Simulation summary

r²SCAN run on AlCu2Y5 (space group I4/mcm, tetragonal) finished: magnetisation μ0M = 0.056 T, spin polarisation at the Fermi level = -2 %
r²SCAN run on Zn3CoHf4 (space group P4/mmm, tetragonal) finished: magnetisation μ0M = 0.11 T, spin polarisation at the Fermi level = 44 %
r²SCAN run on Ce3O3S2 (space group Pnma) finished: magnetisation μ0M = 0.16 T, spin polarisation at the Fermi level = 100 %
r²SCAN+U run on OsMnBiO6 (space group P42nm, tetragonal) finished: magnetisation μ0M = 0.10 T, spin polarisation at the Fermi level = 97 %
r²SCAN+rVV10 run on SnCeNa2Br8 (space group P2/m, monoclinic) finished: magnetisation μ0M = 0.024 T, spin polarisation at the Fermi level = 59 %
r²SCAN run on Fe2RhAu (space group P4/mmm) finished: magnetisation μ0M = 1.50 T, spin polarisation at the Fermi level = -56 %
r²SCAN run on Ni3Fe2 (space group Fdd2, orthorhombic) finished: magnetisation μ0M = 1.70 T, spin polarisation at the Fermi level = -54 %; vs measured: Fe0.4Ni0.6 (alloy, Fm-3m): saturation moment per atom = 1.45 μB
r²SCAN+U run on SnCr2RbO8 (space group C2/m, monoclinic) finished: magnetisation μ0M = 0.059 T, spin polarisation at the Fermi level = 100 %
r²SCAN+rVV10 run on InPuBr4 (space group C2/c) finished: magnetisation μ0M = 0.27 T
r²SCAN+U run on VSn3Ba4O12 (space group I4/mmm, tetragonal) finished: magnetisation μ0M = 0.043 T
r²SCAN+rVV10 run on V2AgTe4 (space group I41/amd, tetragonal) finished: magnetisation μ0M = 0.23 T, spin polarisation at the Fermi level = 51 %
r²SCAN run on PtRaAsO6 (space group P312, trigonal) finished: magnetisation μ0M = 0.086 T, spin polarisation at the Fermi level = -98 %
r²SCAN run on Ni8Sr2P (space group Amm2, orthorhombic) finished: magnetisation μ0M = 0.17 T, spin polarisation at the Fermi level = -37 %
r²SCAN+rVV10 run on V3P4S12 (space group C2, monoclinic) finished: magnetisation μ0M = 0.033 T, spin polarisation at the Fermi level = 32 %
r²SCAN run on Pt9CrV2 (space group P4/mmm, tetragonal) finished: magnetisation μ0M = 0.36 T, spin polarisation at the Fermi level = 51 %
r²SCAN+rVV10 run on Ba5Sb2P (space group C2/c, monoclinic) finished: magnetisation μ0M = 0.034 T, spin polarisation at the Fermi level = 58 %
r²SCAN run on ordered Zr0.5Ti0.5Co (space group Fm-3m, cubic) finished: magnetisation μ0M = 0.36 T, spin polarisation at the Fermi level = 54 %
r²SCAN run on BaFe3As3 (space group P21/m) finished: magnetisation μ0M = 0.62 T, spin polarisation at the Fermi level = 4 %
r²SCAN run on Pd8Cu3 (space group C2/m) finished: magnetisation μ0M = 0.10 T, spin polarisation at the Fermi level = -45 %
r²SCAN run on InNi14Co (space group Amm2, orthorhombic) finished: magnetisation μ0M = 0.72 T, spin polarisation at the Fermi level = -70 %
r²SCAN run on ScHf2Co (space group Cmcm) finished: magnetisation μ0M = 0.054 T, spin polarisation at the Fermi level = 6 %
r²SCAN+U run on TiSrKF6 (space group Imma, orthorhombic) finished: magnetisation μ0M = 0.079 T
r²SCAN run on RhBa2O4 (space group I41/acd, tetragonal) finished: magnetisation μ0M = 0.11 T, spin polarisation at the Fermi level = -84 %
r²SCAN+rVV10 run on NpSrNa2Br8 (space group P2/m, monoclinic) finished: magnetisation μ0M = 0.087 T